formula & functional & remark & result \\
\hline
film of c-BN (100) on PbFCl-type LaSF (001) & r2SCAN+rVV10 & - & work of separation 0.64 J/m²; shortest distance across 2.00 Å; interface dipole -0.02 eV \\
film of tetragonal AlInP2 (100) [zincblende (110)] on monoclinic AlGa3N4 (010) [wurtzite (11-20)] & r2SCAN+rVV10 & - & work of separation 1.58 J/m²; shortest distance across 1.80 Å; interface dipole 0.62 eV \\
film of cubic Sc3InN (111) on tetragonal CoSn2 (100) & r2SCAN+rVV10 & - & work of separation 1.99 J/m²; shortest distance across 2.85 Å; contact potential -0.40 eV \\
film of rhombohedral LaCuO2 (01-12) on wurtz-stannite Cu2ZnSiS4 (010) & r2SCAN+rVV10 & - & work of separation 0.90 J/m²; shortest distance across 2.03 Å; interface dipole -1.17 eV \\
film of cubic BP (110) on cubic TbNiSb (110) & r2SCAN+rVV10 & - & work of separation 2.09 J/m²; shortest distance across 2.16 Å; interface dipole 1.84 eV \\
Fm-3m Co2FeAl(111) on P63/mcm Mn5Ge3(0001) & r2SCAN+rVV10 & - & work of separation 4.31 J/m²; shortest distance across 2.33 Å; contact potential 0.42 eV \\
film of C15 LuIr2 (111) on cubic CdTe (110) & r2SCAN+rVV10 & this method failed a lab check: work of separation & work of separation 1.88 J/m² \\
film of orthorhombic KAuO2 (010) on cubic CdS (100) & r2SCAN+rVV10 & - & work of separation 0.65 J/m²; shortest distance across 2.36 Å; interface dipole -2.88 eV \\
BeAl2O4 (100)/Sb (0001) interface & r2SCAN+rVV10 & this method failed a lab check: a work of adhesion's change between two substrates & work of separation 0.54 J/m²; work of adhesion (at most twice the metal's surface energy) 0.54 J/m²; contact angle 38 degrees \\
film of tetragonal Ni3P (110) on cubic GaN (110) & r2SCAN+rVV10 & this method failed a lab check: work of separation & work of separation 1.77 J/m² \\
film of trigonal Cs2PtC2 (11-20) on tetragonal RbAlF4 (001) & r2SCAN+rVV10 & - & work of separation 0.34 J/m²; shortest distance across 2.96 Å; interface dipole 2.65 eV \\
film of tetragonal Sr4P2O (110) on rhombohedral CsGeI3 (11-20) & r2SCAN+rVV10 & - & work of separation 0.31 J/m²; shortest distance across 3.39 Å; interface dipole -2.08 eV \\